Relaxed structures from a DFT study of a vacancy of Ge next to interstitial H in Ge (Fd-3m)

They can include metastable forms and reference structures, such as a clean host or a free molecule. Learned potentials proposed many of the starting structures, and made any amorphous part.

A periodic cell (Ge255H, charge -1), relaxed in r2SCAN:
256
Lattice="-11.3521 11.3521 11.3521 11.3521 -11.3521 11.3521 11.3521 11.3521 -11.3521" pbc="T T T"
Ge 8.521 8.51 -8.509
Ge 7.115 7.093 -7.076
Ge 12.778 7.094 -7.086
Ge 9.94 9.93 -7.087
Ge 14.202 5.684 -5.66
Ge 5.681 8.51 -5.671
Ge 11.369 8.515 -5.658
Ge 8.514 11.352 -5.678
Ge 8.549 5.678 -5.643
Ge 7.104 4.259 -4.252
Ge 4.258 7.095 -4.252
Ge 7.102 9.931 -4.254
Ge 7.081 15.616 -4.283
Ge 12.788 4.266 -4.234
Ge 9.988 7.094 -4.204
Ge 8.528 2.844 -2.833
Ge 2.835 2.852 -2.828
Ge 14.203 2.85 -2.814
Ge 5.681 5.677 -2.834
Ge 2.834 8.507 -2.83
Ge 8.53 8.515 -2.828
Ge 5.677 11.353 -2.841
Ge 11.445 5.691 -2.747
Ge 1.417 1.422 -1.416
Ge 12.778 1.421 -1.414
Ge 4.257 4.265 -1.41
Ge 9.959 4.264 -1.405
Ge 15.633 4.271 -1.38
Ge 1.409 7.095 -1.411
Ge 7.103 7.095 -1.415
Ge 4.255 9.934 -1.42
Ge 9.959 9.922 -1.41
Ge 7.099 12.77 -1.425
Ge 4.26 15.608 -1.426
Ge 1.426 18.445 -1.425
Ge 12.946 7.074 -1.261
Ge 2.839 0 -0.002
Ge 8.517 0.001 -0.001
Ge 14.194 -0.005 0.003
Ge 5.678 2.837 -0.002
Ge 11.372 2.844 0.012
Ge 17.056 2.8 -0.029
Ge 2.832 5.68 0.007
Ge 8.527 5.68 0.005
Ge 5.679 8.516 -0.002
Ge 11.396 8.504 0.018
Ge 8.526 11.35 -0.002
Ge 2.834 11.351 0.001
Ge 0.002 14.193 0
Ge 5.677 14.189 -0.002
Ge 2.844 17.029 -0.002
Ge 0.008 19.86 -0.001
Ge 14.492 5.706 0.273
Ge 1.418 -1.417 1.419
Ge 7.096 -1.418 1.42
Ge 4.258 1.418 1.42
Ge 9.942 1.42 1.422
Ge 15.61 1.423 1.418
Ge 21.274 1.424 1.417
Ge 1.412 4.257 1.423
Ge 7.101 4.256 1.415
Ge 12.829 4.266 1.417
Ge 18.408 4.271 1.395
Ge 4.256 7.101 1.42
Ge 9.953 7.095 1.426
Ge 1.409 9.932 1.417
Ge 7.1 9.934 1.417
Ge 4.255 12.77 1.418
Ge 1.423 15.612 1.418
Ge -1.414 18.445 1.421
Ge 16.754 5.704 2.537
Ge 2.837 -2.833 2.844
Ge -0.004 0.004 2.84
Ge 5.675 -0.001 2.842
Ge 11.342 -0.018 2.84
Ge 17.025 -0.005 2.834
Ge 2.835 2.837 2.839
Ge 8.517 2.836 2.839
Ge 19.841 2.85 2.825
Ge -0.017 5.684 2.826
Ge 5.678 5.677 2.831
Ge 11.372 5.661 2.833
Ge 2.832 8.519 2.838
Ge 8.523 8.515 2.834
Ge -0.016 11.35 2.836
Ge 5.677 11.352 2.836
Ge -2.833 14.191 2.841
Ge 2.836 14.189 2.84
Ge 0.007 17.03 2.843
Ge 5.669 17.032 2.843
Ge 14.165 2.802 2.863
Ge -1.443 4.266 4.24
Ge 15.611 4.265 4.199
Ge 1.409 7.094 4.25
Ge 7.1 7.093 4.249
Ge -1.45 9.918 4.236
Ge 7.086 -4.257 4.267
Ge 12.772 -4.257 4.256
Ge 4.258 -1.42 4.267
Ge 9.925 -1.428 4.26
Ge 15.613 -1.425 4.258
Ge 1.416 1.417 4.262
Ge 7.097 1.42 4.258
Ge 12.759 1.384 4.269
Ge 18.441 1.421 4.25
Ge 4.258 4.26 4.252
Ge 9.942 4.255 4.253
Ge 12.747 7.098 4.281
Ge 4.257 9.935 4.258
Ge 9.933 9.941 4.257
Ge 1.413 12.769 4.26
Ge 7.091 12.774 4.258
Ge -1.411 15.612 4.265
Ge 4.253 15.609 4.264
Ge -2.93 5.691 5.582
Ge 8.512 -5.673 5.684
Ge 14.191 -5.674 5.678
Ge 5.673 -2.838 5.694
Ge 11.351 -2.844 5.676
Ge 2.84 -0.002 5.691
Ge 8.509 -0.004 5.68
Ge 14.187 -0.018 5.686
Ge -0.014 2.844 5.668
Ge 5.675 2.841 5.673
Ge 11.351 2.827 5.676
Ge 17.016 2.843 5.656
Ge 2.833 5.678 5.668
Ge 8.519 5.676 5.671
Ge 14.195 5.661 5.655
Ge -0.019 8.515 5.659
Ge 5.677 8.508 5.668
Ge 11.338 8.517 5.69
Ge -2.843 11.351 5.665
Ge 2.836 11.356 5.68
Ge 8.513 11.354 5.675
Ge -5.669 14.191 5.673
Ge 0.008 14.196 5.689
Ge 5.678 14.193 5.682
Ge -1.473 7.094 7.039
Ge 7.092 -7.091 7.104
Ge 12.768 -7.085 7.101
Ge 4.267 -4.26 7.127
Ge 9.928 -4.248 7.099
Ge 1.44 -1.434 7.125
Ge 7.095 -1.413 7.109
Ge 12.767 -1.428 7.103
Ge -1.418 1.418 7.094
Ge 4.265 1.421 7.098
Ge 9.931 1.418 7.097
Ge 15.606 1.419 7.086
Ge 1.411 4.26 7.086
Ge 7.098 4.26 7.089
Ge 12.775 4.255 7.085
Ge 4.255 7.093 7.089
Ge 9.925 7.097 7.102
Ge 15.602 7.095 7.075
Ge -4.267 9.922 7.069
Ge 1.41 9.93 7.088
Ge 7.095 9.924 7.087
Ge -7.095 12.793 7.108
Ge -1.418 12.77 7.094
Ge 4.259 12.776 7.106
Ge 5.707 -5.668 8.544
Ge 11.344 -5.673 8.516
Ge 8.503 -2.847 8.525
Ge 0.01 -0.001 8.518
Ge 5.668 -0.001 8.532
Ge 11.348 -0.004 8.519
Ge -2.844 2.844 8.5
Ge 2.835 2.839 8.509
Ge 8.514 2.844 8.513
Ge 14.189 2.836 8.511
Ge -5.682 5.68 8.5
Ge -0.033 5.678 8.479
Ge 5.676 5.675 8.51
Ge 11.357 5.676 8.508
Ge -2.848 8.515 8.498
Ge 2.832 8.51 8.506
Ge 8.51 8.512 8.518
Ge -5.675 11.35 8.501
Ge 5.678 11.336 8.504
Ge 0.001 11.352 8.513
Ge 8.515 14.186 8.512
Ge 2.882 -2.827 8.572
Ge 9.924 -7.091 9.936
Ge 9.919 -1.413 9.933
Ge 1.432 1.415 9.938
Ge 7.101 1.424 9.927
Ge 12.77 1.42 9.931
Ge -1.425 4.259 9.923
Ge 4.257 4.257 9.93
Ge 9.938 4.26 9.929
Ge -4.261 7.095 9.924
Ge 1.4 7.093 9.913
Ge 7.093 7.092 9.934
Ge -7.093 9.934 9.928
Ge -1.422 9.931 9.925
Ge 4.254 9.927 9.93
Ge 9.941 9.924 9.933
Ge 7.11 12.737 9.918
Ge -4.251 12.77 9.929
Ge 7.047 -4.18 9.981
Ge 4.355 -1.469 10.001
Ge 8.483 -5.668 11.321
Ge 2.869 -0.018 11.335
Ge 0.002 2.839 11.344
Ge -2.843 5.677 11.347
Ge 2.831 5.675 11.341
Ge -5.675 8.516 11.349
Ge -0.005 8.51 11.346
Ge 11.346 -8.511 11.35
Ge 11.333 -2.838 11.354
Ge 8.496 -0.002 11.36
Ge 5.677 2.836 11.351
Ge 8.518 5.675 11.352
Ge 5.676 8.51 11.352
Ge 8.524 11.336 11.35
Ge 5.466 -3.086 11.56
Ge 7.025 -1.47 12.672
Ge 9.901 -4.26 12.761
Ge 1.398 -1.363 12.781
Ge -1.433 1.441 12.77
Ge 4.256 1.418 12.772
Ge 9.929 1.421 12.763
Ge -4.266 4.265 12.77
Ge 1.416 4.261 12.768
Ge 7.098 4.257 12.771
Ge -7.096 7.101 12.772
Ge -1.424 7.095 12.77
Ge 4.258 7.093 12.77
Ge 1.417 9.928 12.767
Ge 7.098 9.927 12.774
H 3.654 -3.576 13.372
Ge 8.455 -2.827 14.146
Ge -0.018 0.036 14.195
Ge 5.692 -0.018 14.159
Ge 2.841 2.844 14.186
Ge -2.849 2.852 14.193
Ge -0.002 5.678 14.189
Ge 5.687 5.675 14.197
Ge -2.846 8.507 14.193
Ge 2.839 8.51 14.189
Ge 2.746 -2.738 14.281
Ge 6.936 -4.279 15.434
Ge 4.246 -1.364 15.63
Ge 1.414 1.442 15.614
Ge 7.09 1.414 15.595
Ge -1.425 4.267 15.612
Ge 4.259 4.261 15.611
Ge 5.657 -2.848 16.984
Ge 2.833 0.035 17.046
Ge -0.005 2.851 17.032
Ge 1.419 -1.411 18.447
Ge -1.419 1.421 18.447
Ge 2.841 -2.837 19.857
Ge 0 0.001 19.867

A periodic cell (Ge255H, net moment 1 μB), relaxed in r2SCAN:
256
Lattice="-11.3521 11.3521 11.3521 11.3521 -11.3521 11.3521 11.3521 11.3521 -11.3521" pbc="T T T"
Ge 12.768 9.934 -9.929
Ge 11.344 11.352 -8.509
Ge 12.769 7.095 -7.095
Ge 9.922 9.933 -7.089
Ge 7.114 12.78 -7.114
Ge 5.758 14.297 -5.758
Ge 14.189 5.676 -5.677
Ge 5.688 8.496 -5.688
Ge 11.346 8.515 -5.676
Ge 8.492 11.347 -5.668
H 4.85 13.463 -4.85
Ge 7.095 4.253 -4.254
Ge 12.766 4.261 -4.258
Ge 4.253 7.1 -4.253
Ge 9.916 7.105 -4.26
Ge 12.766 9.932 -4.254
Ge 9.919 12.773 -4.262
Ge 7.026 9.967 -4.25
Ge 5.4 11.412 -3.04
Ge 2.936 14.028 -2.936
Ge 8.481 14.184 -2.851
Ge 8.517 2.835 -2.834
Ge 14.187 2.841 -2.835
Ge 5.671 5.672 -2.841
Ge 11.343 5.682 -2.836
Ge 17.025 5.675 -2.837
Ge 2.811 8.483 -2.811
Ge 8.485 8.531 -2.844
Ge 14.188 8.513 -2.837
Ge 11.342 11.356 -2.843
Ge 5.666 17.022 -2.836
Ge 6.961 12.754 -1.542
Ge 4.224 15.568 -1.468
Ge 7.109 1.419 -1.403
Ge 12.773 1.419 -1.413
Ge 18.442 1.417 -1.415
Ge 4.258 4.253 -1.417
Ge 9.933 4.257 -1.414
Ge 15.606 4.257 -1.416
Ge 1.404 7.066 -1.405
Ge 7.087 7.097 -1.424
Ge 12.765 7.095 -1.417
Ge 4.24 9.939 -1.446
Ge 9.913 9.94 -1.431
Ge 1.435 12.782 -1.435
Ge 1.419 18.45 -1.42
Ge 8.444 11.36 -0.069
Ge 2.836 0.001 0.004
Ge 8.539 0 0.027
Ge 14.195 0.004 0.01
Ge 19.861 0 0.007
Ge 0.003 2.837 -0.003
Ge 5.678 2.835 0.005
Ge 11.359 2.839 0.011
Ge 17.026 2.839 0.005
Ge 2.836 5.662 0.008
Ge 8.512 5.676 0.001
Ge 14.189 5.674 0.009
Ge -0.004 8.508 0.004
Ge 5.668 8.518 -0.014
Ge 11.341 8.518 -0.004
Ge 2.82 11.338 -0.006
Ge 0.004 14.189 -0.004
Ge 5.659 14.189 -0.029
Ge 2.838 17.018 -0.019
Ge -0.002 19.868 0.001
Ge 7.101 -1.416 1.427
Ge 12.783 -1.412 1.439
Ge 18.441 -1.419 1.43
Ge -1.414 1.42 1.413
Ge 4.257 1.418 1.424
Ge 15.614 1.421 1.433
Ge 1.419 4.249 1.425
Ge 12.776 4.25 1.437
Ge 7.098 4.256 1.422
Ge -1.421 7.095 1.421
Ge 4.252 7.097 1.412
Ge 9.93 7.097 1.418
Ge 1.414 9.928 1.423
Ge 7.081 9.941 1.402
Ge 12.763 9.936 1.414
Ge -1.417 12.771 1.416
Ge 4.248 12.767 1.4
Ge 9.89 12.773 1.379
Ge 1.422 15.609 1.411
Ge 7.086 15.603 1.405
Ge -1.418 18.446 1.418
Ge 4.257 18.442 1.411
Ge 9.973 1.421 1.461
Ge 8.522 -2.834 2.844
Ge 5.677 0.001 2.843
Ge -2.826 2.845 2.826
Ge 2.836 2.833 2.844
Ge 8.523 2.837 2.848
Ge 0.003 5.678 2.837
Ge 5.676 5.678 2.836
Ge 11.354 5.675 2.844
Ge -2.834 8.526 2.834
Ge 2.837 8.512 2.839
Ge 8.508 8.518 2.83
Ge 14.185 8.516 2.838
Ge 0 11.354 2.838
Ge 5.668 11.357 2.83
Ge 11.325 11.352 2.813
Ge -2.837 14.188 2.837
Ge 2.841 14.188 2.83
Ge 8.504 14.189 2.829
Ge 0.001 17.026 2.836
Ge 5.674 17.026 2.831
Ge -2.841 19.861 2.84
Ge 2.835 19.863 2.835
Ge 14.195 -2.821 2.867
Ge 11.421 0.008 2.908
Ge 17.02 -0.005 2.86
Ge 14.203 2.832 2.87
Ge 15.622 4.31 4.223
Ge 7.098 -4.257 4.256
Ge 12.776 -4.256 4.265
Ge 4.257 -1.421 4.257
Ge 9.95 -1.411 4.271
Ge 15.602 -1.386 4.326
Ge 1.415 1.417 4.262
Ge 7.099 1.419 4.262
Ge -1.415 4.264 4.255
Ge 4.255 4.259 4.257
Ge 9.946 4.251 4.266
Ge -4.251 7.115 4.251
Ge 1.421 7.096 4.259
Ge 7.096 7.095 4.254
Ge 12.771 7.096 4.263
Ge -1.417 9.94 4.258
Ge 4.259 9.933 4.254
Ge 9.925 9.936 4.251
Ge -4.257 12.77 4.257
Ge 1.423 12.772 4.253
Ge 7.089 12.771 4.253
Ge -1.414 15.603 4.255
Ge 4.255 15.609 4.253
Ge -4.252 18.428 4.251
Ge 12.894 1.401 4.391
Ge 8.516 -5.674 5.676
Ge 14.193 -5.68 5.681
Ge 5.675 -2.839 5.676
Ge 11.365 -2.834 5.683
Ge 2.835 -0.002 5.679
Ge 8.522 0.005 5.684
Ge -0.006 2.839 5.678
Ge 5.678 2.842 5.675
Ge 11.381 2.837 5.693
Ge -2.814 5.712 5.667
Ge 2.836 5.675 5.679
Ge 8.521 5.674 5.677
Ge 14.188 5.669 5.686
Ge -5.677 8.52 5.677
Ge 0.011 8.528 5.674
Ge 5.676 8.513 5.676
Ge 11.349 8.517 5.673
Ge -2.838 11.354 5.678
Ge 2.844 11.356 5.674
Ge 8.509 11.353 5.674
Ge -5.676 14.188 5.676
Ge 0.003 14.187 5.676
Ge 5.677 14.194 5.674
Ge -2.835 17.018 5.675
Ge 14.392 0.06 5.952
Ge 7.095 -7.093 7.097
Ge 4.255 -4.257 7.095
Ge 9.939 -4.255 7.1
Ge 7.098 -1.419 7.093
Ge 12.798 -1.413 7.112
Ge 4.256 1.424 7.093
Ge 9.951 1.415 7.104
Ge 12.819 4.215 7.128
Ge -4.224 4.31 7.082
Ge 1.415 4.257 7.097
Ge 7.098 4.257 7.096
Ge -7.094 7.099 7.093
Ge -1.403 7.117 7.096
Ge 4.257 7.095 7.097
Ge 9.941 7.09 7.095
Ge -4.256 9.937 7.098
Ge 1.427 9.941 7.097
Ge 7.095 9.931 7.095
Ge -7.096 12.771 7.095
Ge -1.417 12.771 7.097
Ge 4.258 12.776 7.095
Ge 9.928 12.77 7.095
Ge 11.343 -5.69 8.516
Ge 8.513 -2.84 8.515
Ge 5.677 0.004 8.508
Ge 11.358 -0.014 8.532
Ge 2.834 2.841 8.517
Ge 8.521 2.836 8.511
Ge -0.009 5.674 8.515
Ge 5.676 5.676 8.515
Ge 11.371 5.666 8.514
Ge -8.513 8.516 8.513
Ge -2.838 8.516 8.519
Ge 2.836 8.513 8.516
Ge 8.516 8.511 8.517
Ge -5.671 11.352 8.523
Ge 0.003 11.354 8.518
Ge 5.673 11.35 8.517
Ge 11.348 11.353 8.516
Ge -8.515 14.187 8.514
Ge 8.507 14.185 8.516
Ge 9.926 -7.103 9.933
Ge 7.093 -4.256 9.931
Ge 4.255 -1.411 9.925
Ge 9.929 -1.424 9.937
Ge 1.413 1.419 9.931
Ge 7.098 1.42 9.929
Ge -1.437 4.25 9.928
Ge 4.257 4.261 9.938
Ge 9.941 4.256 9.929
Ge -4.263 7.096 9.933
Ge 1.416 7.095 9.939
Ge 7.095 7.095 9.935
Ge -7.096 9.936 9.937
Ge -1.414 9.936 9.941
Ge 4.254 9.932 9.938
Ge 9.929 9.934 9.936
Ge -9.933 12.769 9.932
Ge 8.514 -5.674 11.349
Ge 5.677 -2.824 11.341
Ge 2.834 0.002 11.349
Ge -0.011 2.839 11.345
Ge 5.676 2.835 11.348
Ge 8.514 0.001 11.352
Ge -2.844 5.675 11.35
Ge 2.835 5.682 11.36
Ge 8.516 5.674 11.35
Ge -5.674 8.517 11.355
Ge 0.004 8.518 11.363
Ge 5.676 8.515 11.357
Ge 7.096 -7.088 12.767
Ge 4.256 -4.235 12.755
Ge 7.094 -1.412 12.768
Ge 4.255 1.419 12.768
Ge 1.414 4.257 12.77
Ge 7.097 4.251 12.766
Ge -1.418 7.097 12.774
Ge 4.26 7.105 12.787
Ge 5.685 -5.64 14.166
Ge 5.673 0.002 14.189
Ge 2.833 2.835 14.187
Ge -0.001 5.676 14.192
Ge 5.676 5.666 14.186
Ge 4.253 -1.415 15.608
Ge 1.402 1.419 15.595
Ge -1.423 4.256 15.606
Ge 4.254 4.253 15.609
Ge 2.829 0 17.023
Ge -0.005 2.835 17.026
Ge 1.415 -1.417 18.448
Ge 1.417 4.253 18.445

A periodic cell (Ge255H, charge -1, net moment 2 μB), relaxed in r2SCAN:
256
Lattice="-11.3521 11.3521 11.3521 11.3521 -11.3521 11.3521 11.3521 11.3521 -11.3521" pbc="T T T"
Ge 8.514 8.515 -8.514
Ge 7.1 7.094 -7.091
Ge 12.773 7.093 -7.091
Ge 9.933 9.934 -7.094
Ge 8.524 5.676 -5.668
Ge 14.195 5.68 -5.667
Ge 5.677 8.515 -5.677
Ge 11.354 8.514 -5.672
Ge 8.511 11.357 -5.68
Ge 4.258 7.096 -4.257
Ge 7.097 9.935 -4.259
Ge 12.776 4.261 -4.245
Ge 9.951 7.093 -4.241
Ge 2.837 2.846 -2.829
Ge 8.521 2.841 -2.835
Ge 14.201 2.85 -2.826
Ge 5.678 5.676 -2.838
Ge 11.385 5.687 -2.806
Ge 2.837 8.514 -2.838
Ge 8.519 8.515 -2.838
Ge 5.675 11.36 -2.848
Ge 1.42 1.419 -1.415
Ge 12.776 1.43 -1.415
Ge 4.258 4.262 -1.413
Ge 9.948 4.261 -1.415
Ge 15.598 4.285 -1.391
Ge 7.1 7.094 -1.419
Ge 12.853 7.06 -1.352
Ge 4.257 9.937 -1.424
Ge 9.945 9.924 -1.416
Ge 7.097 12.771 -1.423
Ge 4.258 15.609 -1.424
Ge 1.42 18.445 -1.421
Ge 8.524 0.008 0
Ge 14.195 0.009 0.004
Ge 19.867 -0.001 0
Ge 0 2.836 0
Ge 5.678 2.837 0
Ge 17.042 2.846 -0.014
Ge 11.385 2.87 0.011
Ge 2.836 5.679 0.003
Ge 8.523 5.678 0.003
Ge 5.678 8.514 -0.004
Ge 11.376 8.501 -0.004
Ge 8.519 11.349 -0.003
Ge 2.836 11.351 -0.001
Ge 5.676 14.189 -0.002
Ge 2.837 17.024 -0.002
Ge 0.002 19.863 0
Ge 14.435 5.826 0.149
Ge 1.419 -1.419 1.419
Ge 7.1 -1.415 1.419
Ge 12.773 -1.415 1.417
Ge 18.445 -1.416 1.421
Ge 4.258 1.418 1.42
Ge 9.951 1.435 1.417
Ge 15.613 1.439 1.415
Ge 1.415 4.258 1.421
Ge 7.1 4.257 1.418
Ge 12.854 4.324 1.384
Ge 4.257 7.096 1.42
Ge 9.945 7.097 1.421
Ge 1.414 9.931 1.417
Ge 7.097 9.931 1.417
Ge 4.256 12.77 1.418
Ge 1.415 15.604 1.419
Ge -1.419 18.446 1.42
Ge 2.837 -2.838 2.84
Ge 8.514 -2.838 2.839
Ge 14.189 -2.836 2.839
Ge -0.002 0.001 2.837
Ge 5.677 -0.001 2.839
Ge 11.354 0.004 2.839
Ge 17.024 0.009 2.833
Ge 2.837 2.838 2.838
Ge 8.519 2.838 2.839
Ge 14.191 2.86 2.837
Ge -0.009 5.68 2.833
Ge 5.678 5.672 2.838
Ge 11.376 5.671 2.825
Ge 2.836 8.514 2.839
Ge 8.518 8.512 2.836
Ge -0.004 11.35 2.839
Ge 5.676 11.35 2.835
Ge -2.839 14.185 2.839
Ge 2.838 14.19 2.839
Ge 0.001 17.027 2.839
Ge 9.944 4.26 4.249
Ge 15.644 4.324 4.174
Ge 7.093 -4.255 4.26
Ge 12.771 -4.257 4.257
Ge 4.259 -1.421 4.261
Ge 9.933 -1.418 4.258
Ge 15.611 -1.415 4.255
Ge 1.418 1.418 4.258
Ge 7.097 1.417 4.259
Ge 12.778 1.426 4.25
Ge 18.443 1.431 4.252
Ge -1.431 4.261 4.252
Ge 4.257 4.252 4.261
Ge 1.414 7.093 4.255
Ge 7.097 7.093 4.256
Ge 12.739 7.101 4.289
Ge -1.426 9.926 4.25
Ge 4.257 9.933 4.257
Ge 9.926 9.937 4.261
Ge 1.418 12.771 4.258
Ge 7.091 12.771 4.256
Ge -1.418 15.607 4.259
Ge 4.254 15.61 4.26
Ge 17.017 2.87 5.643
Ge -2.871 5.687 5.643
Ge 8.515 -5.677 5.676
Ge 5.672 -2.843 5.685
Ge 11.35 -2.839 5.678
Ge 2.837 -0.002 5.68
Ge 8.511 -0.005 5.681
Ge 14.189 0.004 5.674
Ge -0.006 2.841 5.672
Ge 5.675 2.828 5.685
Ge 11.355 2.837 5.673
Ge 2.836 5.675 5.675
Ge 8.519 5.672 5.673
Ge 14.203 5.671 5.652
Ge -0.004 8.515 5.674
Ge 5.676 8.511 5.674
Ge 11.331 8.518 5.697
Ge -2.837 11.349 5.673
Ge 2.839 11.353 5.678
Ge 8.509 11.354 5.678
Ge -5.673 14.185 5.673
Ge 0.004 14.193 5.681
Ge 5.676 14.188 5.676
Ge 12.772 -7.091 7.095
Ge 4.261 -4.262 7.115
Ge 9.928 -4.256 7.1
Ge 1.426 -1.426 7.102
Ge 7.091 -1.425 7.107
Ge 12.77 -1.418 7.095
Ge -1.419 1.419 7.094
Ge 4.259 1.401 7.111
Ge 9.933 1.418 7.095
Ge 15.611 1.435 7.077
Ge -4.262 4.261 7.08
Ge 1.417 4.255 7.093
Ge 7.097 4.253 7.095
Ge 12.779 4.26 7.083
Ge -1.435 7.093 7.077
Ge 4.256 7.093 7.095
Ge 9.919 7.095 7.109
Ge -4.261 9.925 7.083
Ge 1.418 9.934 7.095
Ge 7.091 9.932 7.095
Ge -7.095 12.784 7.109
Ge -1.418 12.771 7.095
Ge 4.256 12.776 7.1
Ge -4.253 15.607 7.095
Ge 5.69 -5.691 8.522
Ge 11.352 -5.677 8.513
Ge 2.839 -2.839 8.536
Ge 8.502 -2.849 8.526
Ge 0.003 -0.003 8.513
Ge 5.664 -0.034 8.547
Ge 11.346 -0.005 8.517
Ge -2.842 2.841 8.507
Ge 2.836 2.833 8.514
Ge 8.51 2.83 8.517
Ge 14.189 2.838 8.509
Ge -5.679 5.678 8.505
Ge -0.009 5.676 8.504
Ge 5.676 5.673 8.514
Ge 11.355 5.673 8.509
Ge -8.513 8.512 8.51
Ge -2.839 8.515 8.509
Ge 2.838 8.515 8.514
Ge 8.505 8.515 8.523
Ge -5.673 11.349 8.509
Ge 0.004 11.357 8.517
Ge 5.676 11.352 8.513
Ge 9.936 -7.097 9.932
Ge 12.767 -4.255 9.935
Ge 9.921 -1.425 9.937
Ge 1.427 1.407 9.936
Ge 7.09 1.404 9.937
Ge 12.769 1.417 9.931
Ge -1.419 4.255 9.929
Ge 4.258 4.252 9.933
Ge 9.933 4.253 9.931
Ge -4.257 7.094 9.928
Ge 1.415 7.094 9.928
Ge 7.089 7.094 9.939
Ge -7.093 9.932 9.931
Ge -1.418 9.935 9.931
Ge 4.254 9.936 9.935
Ge 9.932 9.932 9.937
Ge -4.253 12.771 9.931
Ge 7.096 12.767 9.932
Ge 7.066 -4.247 9.961
Ge 4.292 -1.502 10
Ge 8.505 -5.69 11.338
Ge 2.851 -0.025 11.348
Ge 0.003 2.833 11.349
Ge -2.838 5.676 11.35
Ge 2.837 5.674 11.348
Ge 11.343 -2.843 11.356
Ge 8.481 -0.034 11.363
Ge 5.673 2.829 11.355
Ge 11.343 2.828 11.352
Ge 8.514 5.673 11.352
Ge -5.673 8.514 11.35
Ge 0.001 8.515 11.351
Ge 5.673 8.516 11.355
Ge -8.512 11.35 11.352
Ge 5.526 -3.084 11.501
Ge 7.027 -1.502 12.736
Ge 9.928 -9.929 12.772
Ge 7.066 -7.067 12.782
Ge 9.912 -4.262 12.767
Ge 1.387 -1.388 12.778
Ge -1.433 1.432 12.771
Ge 4.254 1.406 12.773
Ge 9.917 1.401 12.769
Ge -4.263 4.263 12.77
Ge 1.42 4.254 12.769
Ge 7.095 4.252 12.77
Ge -7.097 7.096 12.771
Ge -1.419 7.096 12.77
Ge 4.255 7.095 12.772
H 3.632 -3.632 13.397
Ge 5.527 -5.527 13.946
Ge 8.502 -8.502 14.179
Ge 8.491 -2.839 14.189
Ge -0.021 0.021 14.194
Ge 5.68 -0.024 14.177
Ge -2.847 2.847 14.191
Ge 2.84 2.834 14.188
Ge -5.68 5.679 14.192
Ge 0.002 5.675 14.187
Ge 5.679 5.674 14.191
Ge 2.748 -2.748 14.281
Ge 7.028 -4.292 15.527
Ge 4.25 -1.388 15.641
Ge 1.415 1.425 15.613
Ge 7.091 1.407 15.601
Ge -1.42 4.261 15.608
Ge 4.259 4.254 15.608
Ge 5.68 -2.851 17.004
Ge 2.834 0.021 17.049
Ge -0.002 2.842 17.03
Ge 2.841 5.675 17.026
Ge 4.254 -4.255 18.435
Ge -1.42 1.42 18.448
Ge -4.256 4.255 18.443
Ge 1.415 -1.415 18.454
Ge -0.002 0.002 19.871
Ge -2.837 2.836 19.865
